Computed values

Calculations on the etch step (*O)3Si(OH) + HF(g) + H2O(g) → (*O)3SiF + H2O(g) + H2O(g) (HF replacing OH, with H2O as the proton's relay) on amorphous SiO₂ bearing 2.1 trimethylsiloxy groups and 2.1 OH groups per nm² (Si site with initial Si-O bond lengths of 1.60, 1.61, 1.62 and 1.65 Å, cleavage of the 1.62 Å bond, 1.45 nm² surface cell) with rev-vdW-DF2//r2SCAN+rVV10 (remark: not checked against measurements; one patch of a glass that a learned potential made; one site of one small amorphous model) yield a pre-reaction coadsorption energy of the two molecules (negative values indicate binding) of -1.12 eV, an energy of reaction for infinitely separated reactants and products of -0.02 eV, a reaction energy ΔE at the most favourable site found (isolated reactants to isolated products) of -0.16 eV, a final-state energy relative to the separated reactants (products still adsorbed) of -1.12 eV and an energy to remove the two co-adsorbed product molecules to the gas phase of 1.10 eV.